DFT results

PBEsol (partly with r2SCAN force constants) + T-matrix and Boltzmann transport predicts that Ge on In's site in ZnInGaO4 [R3m] (ordered model, charge +1, no free-carrier scattering, 1e20 defects/cm³) (remark: the same calculation in r2SCAN missed its lab check on dopants that give free carriers; the defect's scattering is probably a little low; the real, disordered material conducts heat much less well) has a c-axis lattice thermal conductivity κL at 300 K of 15.8 W/(m·K).
HSE06 (partly with r2SCAN force constants) + T-matrix and Boltzmann transport predicts that Cr replacing Hf in monoclinic HfO₂ [#14] (q = -1, S = 3/2, n_def = 1×10²⁰ cm⁻³, without phonon–carrier scattering, orientational average) (remark: the same calculation in r2SCAN missed its lab check on dopants that give free carriers; leaves out scattering by the defect's spin or reorientation; the host's anharmonic force constants fit less well than usual) has a κL (300 K, defect mass perturbation only) of 12.4 W/(m·K).
r2SCAN + T-matrix and Boltzmann transport predicts that P replacing Zn in cubic ZnSe (charge state +1, free-carrier scattering neglected) (remark: this method missed its lab check on dopants that give free carriers; the defect's scattering is probably a little low) has a lattice thermal conductivity at 300 K for a defect concentration of 1 × 10¹⁷ cm⁻³ of 18.1 W/(m·K), a lattice component of the thermal conductivity at 300 K with 1 × 10¹⁸ defects per cm³ of 17.4 W/(m·K), a phonon contribution to the thermal conductivity at 300 K with 1 × 10¹⁹ defects per cm³ of 14.4 W/(m·K), a lattice thermal conductivity κL (300 K, 1e20 defects/cm³) of 8.27 W/(m·K) and a κL at 300 K with 1 × 10²¹ defects/cm³ of 2.91 W/(m·K).
PBEsol (partly with r2SCAN force constants) + T-matrix and Boltzmann transport gives Rh replacing Ga in β-Ga₂O₃ [#12] (octahedral Ga position, charge q = 0, isotropic average) (remark: the same calculation in r2SCAN missed its lab check) a lattice thermal conductivity at 300 K for a defect concentration of 1 × 10¹⁷ cm⁻³ of 17.0 W/(m·K), a lattice component of the thermal conductivity at 300 K with 1 × 10¹⁸ defects per cm³ of 17.0 W/(m·K), a phonon contribution to the thermal conductivity at 300 K with 1 × 10¹⁹ defects per cm³ of 16.9 W/(m·K), a lattice thermal conductivity κL (300 K, 1e20 defects/cm³) of 16.3 W/(m·K) and a κL at 300 K with 1 × 10²¹ defects/cm³ of 13.0 W/(m·K).
HSE06 (partly with r2SCAN force constants) + T-matrix and Boltzmann transport predicts that W replacing C in 4H-SiC (4H polytype, C(h) site, +3 charge state, 1 unpaired electron, off-site W akin to an interstitial adjacent to a vacancy, 1×10^20 cm⁻³ defects, no phonon–carrier scattering) (remark: the same calculation in r2SCAN missed its lab check on dopants that give free carriers; the defect's scattering is probably a little low; leaves out scattering by the defect's spin or reorientation; from a small supercell, whose images affect the defect strongly) has a phonon thermal conductivity normal to the c-axis at 300 K of 89.2 W/(m·K) and a c-axis lattice thermal conductivity κL at 300 K of 85.5 W/(m·K).
PBEsol (partly with r2SCAN force constants) + T-matrix and Boltzmann transport gives P on O's site in rutile SnO2 [P42/mnm] (charge +3, P relaxed off the site, like an interstitial beside a vacancy, no free-carrier scattering, 1e20 defects/cm³, averaged over directions) (remark: the same calculation in r2SCAN missed its lab check on dopants that give free carriers; the defect's scattering is probably a little low) a κL (300 K, defect IFC perturbation only) of 17.0 W/(m·K).
PBEsol (partly with r2SCAN force constants) + T-matrix and Boltzmann transport gives Mn replacing Al in zinc-blende AlSb (charge state -1, 5 unpaired electrons, free-carrier scattering neglected, defect concentration 1 × 10²⁰ cm⁻³) (remark: the same calculation in r2SCAN missed its lab check on dopants that give free carriers; the defect's scattering is probably a little low; leaves out scattering by the defect's spin or reorientation) a lattice thermal conductivity at 300 K with a boundary scattering length of 20 nm of 3.86 W/(m·K), a lattice thermal conductivity at 300 K with a boundary scattering length of 100 nm of 7.79 W/(m·K) and a lattice thermal conductivity at 300 K with a boundary scattering length of 1000 nm of 14.8 W/(m·K).
r2SCAN + T-matrix and Boltzmann transport predicts that Ru on In's site in bixbyite In2O3 [Ia-3] (S6-symmetric In site, charge +2, 3 unpaired electrons, no free-carrier scattering) (remark: this method missed its lab check on dopants that give free carriers; the defect's scattering is probably a little low; leaves out scattering by the defect's spin or reorientation; the change in the bonds probably reaches beyond the atoms calculated) has a lattice thermal conductivity at 300 K for a defect concentration of 1 × 10¹⁷ cm⁻³ of 13.4 W/(m·K), a lattice component of the thermal conductivity at 300 K with 1 × 10¹⁸ defects per cm³ of 13.4 W/(m·K), a phonon contribution to the thermal conductivity at 300 K with 1 × 10¹⁹ defects per cm³ of 13.3 W/(m·K), a lattice thermal conductivity κL (300 K, 1e20 defects/cm³) of 12.4 W/(m·K) and a κL at 300 K with 1 × 10²¹ defects/cm³ of 9.00 W/(m·K).
r2SCAN + T-matrix and Boltzmann transport predicts that N replacing Sb in zinc-blende GaSb [#216] (uncharged defects, concentration 1×10^20 cm^-3) (remark: this method missed its lab check) has a lattice thermal conductivity at 300 K with a boundary scattering length of 20 nm of 3.34 W/(m·K), a lattice thermal conductivity at 300 K with a boundary scattering length of 100 nm of 6.86 W/(m·K) and a lattice thermal conductivity at 300 K with a boundary scattering length of 1000 nm of 14.2 W/(m·K).
r2SCAN + T-matrix and Boltzmann transport gives an Al interstitial defect in rutile GeO₂ [#136] ([defect] = 1×10²⁰ cm⁻³, q = +3, ignoring scattering from mobile carriers) (remark: this method missed its lab check on dopants that give free carriers; the defect's scattering is probably a little low) a phonon thermal conductivity normal to the c-axis at 300 K of 24.3 W/(m·K) and a c-axis lattice thermal conductivity κL at 300 K of 45.1 W/(m·K).
r2SCAN + T-matrix and Boltzmann transport gives C on In's site in wurtzite InN [P63mc] (charge +1, C relaxed off the site, no free-carrier scattering, 1e20 defects/cm³, averaged over directions) (remark: this method missed its lab check on dopants that give free carriers; the defect's scattering is probably a little low) a κL (300 K, defect IFC perturbation only) of 25.3 W/(m·K).
HSE06 (partly with r2SCAN force constants) + T-matrix and Boltzmann transport gives Mg at a substitutional site in C [#227] (neutral defect with 2 unpaired electrons, concentration 1 × 10²⁰ cm⁻³) (remark: the same calculation in r2SCAN missed its lab check; leaves out scattering by the defect's spin or reorientation; rough, as its spin state depends on the k-points; rough, as a distortion around the defect is nearly unstable) a κL (300 K, defect mass perturbation only) of 1380 W/(m·K) and a κL (300 K, defect IFC perturbation only) of 323 W/(m·K).
PBEsol (partly with r2SCAN force constants) + T-matrix and Boltzmann transport gives P replacing N in β-Si₃N₄ [#176] (6h N site, charge -2, P relaxed off-centre, no free-carrier scattering, 1×10²⁰ cm⁻³, direction-averaged) (remark: the same calculation in r2SCAN missed its lab check on dopants that give free carriers; this method makes the pure crystal's conductivity far too high) a κL (300 K, defect mass perturbation only) of 135 W/(m·K).
HSE06 (partly with r2SCAN force constants) + T-matrix and Boltzmann transport gives a Mg interstitial defect in wurtzite ZnO [#186] ([defect] = 1×10²⁰ cm⁻³, q = +2, ignoring scattering from mobile carriers) (remark: the same calculation in r2SCAN missed its lab check on dopants that give free carriers; the defect's scattering is probably a little low; rough, as an atom is too loosely held to be harmonic) a phonon thermal conductivity normal to the c-axis at 300 K of 31.0 W/(m·K) and a c-axis lattice thermal conductivity κL at 300 K of 26.4 W/(m·K).
PBEsol (partly with r2SCAN force constants) + T-matrix and Boltzmann transport predicts that Ir replacing Ga in zinc-blende GaAs (neutral charge state) (remark: the same calculation in r2SCAN missed its lab check; rough, as its electronic state depends on the k-points; the force constants are rough; sensitive to a small gap between the defect's levels) has a lattice thermal conductivity at 300 K for a defect concentration of 1 × 10¹⁷ cm⁻³ of 35.7 W/(m·K), a lattice component of the thermal conductivity at 300 K with 1 × 10¹⁸ defects per cm³ of 34.1 W/(m·K), a phonon contribution to the thermal conductivity at 300 K with 1 × 10¹⁹ defects per cm³ of 26.7 W/(m·K), a lattice thermal conductivity κL (300 K, 1e20 defects/cm³) of 13.5 W/(m·K) and a κL at 300 K with 1 × 10²¹ defects/cm³ of 4.30 W/(m·K).
PBEsol (partly with r2SCAN force constants) + T-matrix and Boltzmann transport predicts that W replacing In in zinc-blende InAs [#216] (charge state +1, 2 unpaired electrons, free-carrier scattering neglected, defect concentration 1 × 10²⁰ cm⁻³) (remark: the same calculation in r2SCAN missed its lab check on dopants that give free carriers; the defect's scattering is probably a little low; leaves out scattering by the defect's spin or reorientation; the host's gap nearly or wholly closes in this functional) has a κL (300 K, defect IFC perturbation only) of 14.6 W/(m·K).